Simulation summary

HSE06 run on monoclinic ZrO2 [P21/c, No. 14], Cl–C complex (ClO–CO), charge 0, spin 1/2, on the O site with 4 Zr at a mean 2.21 Å and the O site with 3 Zr at a mean 2.09 Å, about C1 symmetry, nucleus: O with 3 Zr at 2.04 to 2.18 Å, 4.27 Å from the atom with the most spin (remark: this charge is never the stable one; the sign means little, as η is near 1) finished: electric quadrupole interaction constant eQV_zz/h of O-17 = 0.53 MHz, η_Q = 0.94
r²SCAN on r²SCAN+rVV10 geometries run on Si(100)-(2×1), with one H on each dimer atom, adsorbed product of the step Si-H* + CoCp(CO)2 → Si-Co(CO)2* + CpH, coverage 0.85 per nm² (remark: the product may have lower forms) finished: ΔVL on adsorption with respect to the adsorbate-free substrate = 0.44 eV
RPBE ΔSCF on r²SCAN+rVV10 geometries run on (111) surface of TiN with a full oxygen overlayer where the next nitrogen layer would lie and hydrogen on every third oxygen atom, surface Ti atom (bonded to 3 O and 3 N, and to C of the adsorbate; 0.9 Å below the adsorbate-free surface's top heavy atom) beside intact adsorbed CF2, areal coverage of 1.08 per square nanometer (remark: its lab check passed, but had no case like this; an idealized termination; its calibration, in a metal, may not carry over; at best metastable, as a reacted form is lower) finished: Ti 2p3/2 binding energy (referenced to the Fermi level, calibrated to one measured line) = 454.96 eV
HSE06 + transition-state theory with r²SCAN prefactors run on H interstitial in amorphous In-Ga-Zn-O (In:Ga:Zn = 5:1:3), simulation cell of 168 atoms, sample ID 2 (remark: a learned potential made the glass; the activation energy is too high, to judge by measurements) finished: log10 of the diffusion pre-exponential factor D_0 in cm²/s, charge state +1, 100 to 400 °C = -0.6
transition-state theory with Eckart tunneling on ωB97M-V//ωB97X-D3(BJ) run on gas-phase ligand exchange Rh(hfac)(CO)2 + SiH2Cl2 → RhH(CO)2 + SiHCl2OC(CF3)(CHC(CF3)(O)), hfac: hexafluoroacetylacetonate (remark: not checked against measurements) finished: log10 k at 100 °C (high-pressure limit, k in cm³ molecule⁻¹ s⁻¹) = -27.2, log10 k at 200 °C (high-pressure limit, k in cm³ molecule⁻¹ s⁻¹) = -24.8, log10 k at 300 °C (high-pressure limit, k in cm³ molecule⁻¹ s⁻¹) = -23.3, log10 k at 400 °C (high-pressure limit, k in cm³ molecule⁻¹ s⁻¹) = -22.1
r2SCAN run on amorphous indium gallium oxide with an atomic In:Ga ratio of 2:1, In atom (bonded to 5 O; 3.25 Å from the defect) at an O vacancy holding one H (charge -1; as H on metal; the missing O was bonded to 1 In and 2 Ga; nearest metals In at 1.7 Å, Ga at 1.9 Å, Ga at 2.4 Å, In at 3.2 Å and Ga at 3.4 Å) (remark: such values missed their lab check, which had only other elements; a learned potential made the glass; it may ionize in a larger cell; metals trap two of the electrons, and in HSE06 such forms are almost never as stable as charge +1) finished: C_Q(¹¹⁵In) = -175 MHz, asymmetry parameter η of the electric field gradient tensor = 0.24
DD-RSH-CAM run on As2Se3 [C2/m], Pb on As's site, on the 4i site with 3 Se neighbours at a mean 2.47 Å finished: nearest-neighbor Pb-Se distance (charge state -1) = 2.84 Å, Pb off-site displacement, q = -1 = 0.46 Å
RPBE//rev-vdW-DF2 run on decomposition of SiH3CH3* to CH3* + SiH3* on Cp-covered Co/Si-terminated CoSi(100) at 1.9 Cp/nm², 1.56 nm² of surface per periodic cell (remark: it may split as it lands) finished: intrinsic activation energy of the surface step, from the adsorbed reactant = 1.30 eV
rev-vdW-DF2 run on α-cristobalite SiO2(101) with 4.9 single silanols per nm², band of the N-C stretch of CH3 bonded to N (mixed with the N-C stretch of CH2 bonded to C and N; the higher in wavenumber of 2 such; one mode per cell) at the reacting site after the step O-H* + Hf(NEtMe)4 → O-Hf(NEtMe)3* + HNEtMe, 1.6 nm² cell (remark: such values missed their lab check in r2SCAN+rVV10; the product may have lower forms) finished: ω_harm = 1123 cm⁻¹
harmonic transition-state theory on rev-vdW-DF2 run on reaction Al(Me-amd)(C2H5)2* → Al(Me-amd)(C2H5)* + C2H5* on Al-terminated NiAl(100), Me-amd: N,N'-dimethylacetamidinate (remark: this method missed its lab check on barriers; a bond is so stretched that an adsorbate may be little more than its pieces) finished: log10 of the forward rate coefficient in s⁻¹ at 200 °C = 7.5, log10 of the forward rate coefficient in s⁻¹ at 300 °C = 8.5, log10 of the forward rate coefficient in s⁻¹ at 400 °C = 9.1
r2SCAN run on Rh [Fm-3m, No. 225], decohesion at a (111) layer of iron atoms substituting for rhodium, 4.0 Fe atoms/nm² (1 per 4 primitive surface cells), charge-neutral supercell, cleaved between atomic layers 2.19 Å apart (remark: not checked against measurements; r2SCAN probably overstates the clean faces' magnetism) finished: W_sep(with Fe) − W_sep(pure) per Fe atom for rigid cleavage = 0.02 eV, theoretical cohesive strength for rigid-block separation = 33.9 GPa, relative change in maximum cleavage stress compared with the pristine crystal = -1.9 %
HSE06 ΔSCF on r²SCAN geometries run on alpha-Al2O3 [R-3c, No. 167], Pt interstitial defect (Pt_i), charge +4, atom: O with 4 Al at 1.92 to 2.15 Å and 1 Pt at 1.98 Å, 2.0 Å from the defect (remark: such values missed their lab check; metastable, as the same atoms form a lower defect) finished: O 1s core-electron binding energy shift (ΔCEBE) relative to the pristine lattice = 2.85 eV